Calculated properties

Fe7 Mn1 (space group Im3̄m, #229) by DFT (PBEsol) => volume 10.8 Å³/atom
S1 Sn1 Te1 (space group P6₃mc, #186), -1% strain applied along the [11̄00] axis by rVV10 => volume 27.7 Å³/atom
As2 Ir2 Zr1 (space group I4/mmm, #139) by hybrid DFT (HSE06) => volume 17.0 Å³/atom
Al1 Pt3 (space group Fm3̄m, #225) by SCAN => volume 14.8 Å³/atom
KLa2F7 (space group Cmmm) by DFT (PBEsol) => volume 20.0 Å³/atom
C2 S1 Si1 Ti4 (space group P6̄m2, #187) by PET-OMat-S (machine-learned potential) => volume 12.8 Å³/atom
Gd3C (space group Immm) by PET-OMat-S (machine-learned potential) => volume 26.3 Å³/atom
Al2 La1 Pd5 (space group I4/mmm, #139) by PET-OMat-S (machine-learned potential) => volume 16.9 Å³/atom
BiCuSeTe (space group R-3m) by DFT (r2SCAN) => volume 27.6 Å³/atom
RbNbSe3 (space group Cmc21), +2% biaxial strain in the (001) plane by DFT (PBEsol) => volume 28.4 Å³/atom
Zr4V3CrGe4 (space group C2/m), at 5 GPa by r2SCAN+rVV10 => volume 16.1 Å³/atom
Ge1 Mg6 O8 (space group Fm3̄m, #225) by DFT (PBEsol) => volume 9.9 Å³/atom